DFT results

[hybrid DFT (HSE06)] amorphous Ga-Zn oxide (Ga:Zn = 1:5) (remark: a learned potential made the glass; not checked against measurements): mean effective mass of electrons = 0.279 m0
[ωB97M-V/C-PCM//B3LYP-D4] the aqueous cleavage of the Y-O bond of Y(OH)2(H2O)-OY(OH)2(H2O) (a cluster model of Y2O3) by acid hydrolysis with H3O⁺, 3 further explicit waters, etchant at 1 mol/L, hydrolysis (remark: this method missed its lab check; includes the metal's uptake of water; the metal may hold too few waters; forms with a further bridge, which can be much lower, were left out): ΔGRC relative to isolated reactants (T = 25 °C) = -170.0 kJ mol⁻¹, relative Gibbs free energy of the Y–O cleavage TS at 25 °C (separated reactants = 0) = -78.8 kJ mol⁻¹, Gibbs energy ΔG of the post-reactive complex relative to the reactants at infinite separation (25 °C) = -90.5 kJ mol⁻¹
[r2SCAN+rVV10] antiparallel bilayer of CdBr2 on InSe with its upper layer shifted 1/6 of the cell's long diagonal from AbbA AcB stacking, sites lettered from the bottom, anions in capitals, strained to a common lattice, AbbA BaC is at 1/3 (remark: not checked against measurements): stacking energy relative to AbbA BaC = 46.01 meV per unit cell, interlayer spacing d (between the facing atomic planes) = 3.587 Å, dipole potential step (upper vacuum relative to lower vacuum) = 37.7 mV
[DFT (LDA)] Ca-doped wurtzite Al0.67Sc0.33N with 6.25% cation substitution and compensating N vacancies on 2.08% of N sites, fully relaxed Al29Sc16Ca3N47 supercell, one special quasi-random structure (remark: the same calculation in r2SCAN+rVV10 missed its lab check): thickness-extensional coupling factor squared, k_t² = 23.3 %
[DFT-PBEsol] rutile-phase TiO2 doped substitutionally with 1 Al in place of Ti and interstitially with 1 H per 8 formula units, (110) film with in-plane lattice fixed to IrO2, most favorable arrangement found, P1 symmetry, a ≤ b in the ideal rutile frame (remark: not checked against measurements; the cell is polar, so this may be a frozen ferroelectric's response; undoped rutile TiO2 comes out much too soft; includes local shifts around the defects): formal-charge ionic polarization = 37.1 μC/cm2
[CCSD(T)//PBE0-D3(BJ)] gas-phase reaction InBr3(NH2Me) → InBr3 + MeNH2: enthalpy of bond dissociation at 298 K = 130.6 kJ mol⁻¹
[rev-vdW-DF2] NiF adsorption on Ni-terminated δ-Ni2Si(100), axes ordered b < a < c: d_min(Ni–Si), adsorbate Ni to surface Si = 2.25 Å, shortest bond from adsorbate Ni to surface Ni = 2.41 Å, d_min(F–Ni), adsorbate F to surface Ni = 2.02 Å, Ni–F bond length in the adsorbate = 1.91 Å
[optB88-vdW//rev-vdW-DF2] surface reaction AlClF_ads → AlF_ads + Cl_ads on RhAl(110), Al/Rh termination (remark: the same calculation in rev-vdW-DF2 missed its lab check): activation barrier relative to the adsorbed reactant = 0.30 eV
[r2SCAN on r2SCAN+rVV10 geometries] aminated (001)-oriented monoclinic HfO2 with surface densities of 3.8 nm⁻² for bridging NH2 and 3.8 nm⁻² for bridging OH, C atom (bonded to 3 H and C) of intact adsorbed EtSH, at a coverage of 0.95/nm² (remark: the surface is metastable, as it has a lower form): ground-state Bader charge of C = 0.02 e, Bader charge on core-ionised C, counting the hole's positive charge = -1.08 e, ΔN_Bader of the adsorbate (core-hole state minus ground state, overestimates charge transfer) = 0.10
[rev-vdW-DF2] Ga in place of one Si atom 3.0 Å below the Si-terminated NiSi2(111) surface (remark: this method missed its lab check on pure metals): substitution energy of Ga for Si (Ga referenced to gas-phase GaH3 minus 3/2 H2, Si to solid Si) = -1.72 eV, impurity segregation energy, E(this site) − E(same site type 4.6 Å deep) = 0.00 eV
[HSE06 on r2SCAN geometries] amorphous In-Ga oxide (In:Ga = 2:1), O atom (bonded to 3 In and 1 Ga; 2.78 Å from the defect) at an O vacancy holding one H (charge +1; as H on metal; the missing O was bonded to 1 In and 2 Ga; nearest metals Ga at 2.1 Å, Ga at 2.5 Å, In at 3.1 Å, Ga at 3.2 Å and Ga at 3.6 Å) (remark: such values missed their lab check; a learned potential made the glass): ¹⁷O quadrupolar coupling constant C_Q = 2.68 MHz
[RPBE//rev-vdW-DF2] reaction cyclo[C(CHC)CHCHCHCH]* → CHCHCHC(CH)CHC* on Ru(0001) precovered with 3.9 O per nm², A = 1.02 nm² (remark: the layer rearranges into a higher form than its reference, and a lower one may exist): activation barrier relative to the adsorbed reactant = 1.18 eV, reverse activation barrier from the adsorbed product = 0.47 eV
[rev-vdW-DF2] adsorbed CHCN on Si-terminated CoSi2(111) (remark: this method missed its lab check): ΔEf (vs. CH4(g), NH3(g), H2(g)) = 3.55 eV
[ωB97M-V/SMD//B3LYP-D4] the first transition state in the aqueous cleavage of the Si-H bond of Si(OH)3-H by water, 3 further explicit waters, in pure water, associative path; at this point: Si-O forms and 2 H transfers: WBI(Si–H_leaving) = 0.81, charge of the central Si in Knizia's intrinsic atomic orbital scheme = 1.62 e, net atomic charge of the leaving H from IAO population analysis = -0.26 e, Wiberg bond index (WBI) for the incipient Si–O bond = 0.50
[optB88-vdW//rev-vdW-DF2] (310)-oriented CuAl surface in C2/m, monoclinic, outer planes as cut: Al/Cu/Al/Cu at depths of 0.0/0.3/0.7/0.9 Å, axes: 12.1 × 4.1 × 6.9 Å (remark: not checked against measurements): surface energy per unit area (at mid-range chemical potentials) = 1.46 J m-2
[ωB97M-V//ωB97X-D3(BJ)] gaseous SbI3, name: antimony triiodide (remark: not checked against measurements; probably a little low, as the bonds to iodine come out too short): VEA = 1.02 eV, first VDE of the corresponding monoanion = 3.72 eV
[r2SCAN molecular dynamics] Si(100)-(2×1), with one Cl on each dimer atom, then modified (Cl replaced by F: 3.4 per nm²), recoil ejection of F from the surface, kick along the outward normal to the F atom, which has 1 F-Si bond to the surface and lies 0.42 Å below the highest atom, 1.18 nm² cell at 0 K, one trajectory after a recoil of 6.889 eV: normal component of the F kinetic energy after 6.74 fs = 5.21 eV, normal component of the F kinetic energy after 14.9 fs = 3.26 eV, normal component of the F kinetic energy after 25.32 fs = 1.89 eV, normal component of the F kinetic energy after 36.3 fs = 1.24 eV, normal component of the F kinetic energy after 52.45 fs = 0.84 eV, normal component of the F kinetic energy after 71.13 fs = 0.67 eV
[transition-state theory on r2SCAN+rVV10] bare W(110) surface, reaction Hf(NMe2)4 → C8H23HfN4* + H* (by C-H scission; Hf(NMe2)4 = tetrakis(dimethylamido)hafnium) at a full inhibitor layer of (dimethylamino)trimethylsilane (bound by SiMe3(NMe2) → SiC5H14N* + ½ H2; 2.0 per nm²), less one molecule per cell,, lateral cell area 1.48 nm², under 10 Pa of gas (remark: not checked against measurements; an unconfirmed saddle; with estimated vibrations): log10 of the site-normalized net reaction rate in s⁻¹ at 150 °C, with competing channels neglected = 4.1, log10 of the site-normalized net reaction rate in s⁻¹ at 250 °C, with competing channels neglected = 4.1, log10 of the site-normalized net reaction rate in s⁻¹ at 350 °C, with competing channels neglected = 4.0
[HSE06 on r2SCAN geometries] low-density amorphous InGaZnO4 (4.75 g/cm³), O atom (bonded to 2 In and 1 Ga; 2.72 Å from the defect) at an O vacancy holding one H (charge +1; as H on metal; the missing O was bonded to 1 In, 1 Ga and 1 Zn; nearest metals Zn at 1.8 Å, Ga at 2.2 Å, In at 2.2 Å, Ga at 3.2 Å and Zn at 3.7 Å) (remark: such values missed their lab check; a learned potential made the glass): ¹⁷O quadrupolar coupling constant C_Q = 4.40 MHz
[DD-r2SCAN] Ge (germanium), N_{Ge}–Si_{Ge} center, spin state with total moment 0 μB for defect charge +1 and 1 μB for defect charge 0 (remark: one charge would lose its carrier to a band): ΔQ (+1/0) = 5.90 amu^½ Å, largest atomic displacement between the +1 and 0 charge states = 0.56 Å
[one-shot HSE06 on r2SCAN+rVV10 orbitals and geometries] a free-standing (101) film of 2 cation layers cut from tetragonal (P42/nmc) ZrO2, indexed on a 3.6 × 3.6 × 5.2 Å cell, bare (remark: this method missed its lab check; the k-mesh can miss a band edge): ionisation potential from the bulk valence band maximum averaged over the two faces = 8.33 eV
[r2SCAN+rVV10//rev-vdW-DF2] Al(C2H5)2* dissociation into Al(C2H5)* and C2H5* on the Al/Sc-terminated Al3Sc(111) surface (remark: the same calculation in rev-vdW-DF2 missed its lab check): activation barrier relative to the adsorbed reactant = 0.72 eV
[PBE0-D3(BJ)] gaseous AsEt2: permanent electric dipole moment = 1.29 D, ε_HOMO = -5.73 eV, calculated E_gap (HOMO-LUMO) = 3.53 eV, ZPVE = 341.7 kJ mol⁻¹, standard molar entropy S°_m(298 K) = 366 J/(mol K), harmonic ν̃ of the most intense IR band = 3042 cm^-1
[HSE06 (partly with r2SCAN force constants) + T-matrix and Boltzmann transport] zinc-blende boron monophosphide, O_{i} defect, with 1 × 10²⁰ cm⁻³ of charge-neutral defects (remark: the same calculation in r2SCAN missed its lab check; from a small supercell, whose images affect the defect strongly): avg. phonon-defect scattering rate (ΔIFC only, f = 1.5 THz) = 0.0054 ns⁻¹, avg. phonon-defect scattering rate (ΔIFC only, f = 2 THz) = 0.018 ns⁻¹, avg. phonon-defect scattering rate (ΔIFC only, f = 3 THz) = 0.12 ns⁻¹, avg. phonon-defect scattering rate (ΔIFC only, f = 4 THz) = 0.67 ns⁻¹, avg. phonon-defect scattering rate (ΔIFC only, f = 6 THz) = 53 ns⁻¹, avg. phonon-defect scattering rate (ΔIFC only, f = 8 THz) = 62 ns⁻¹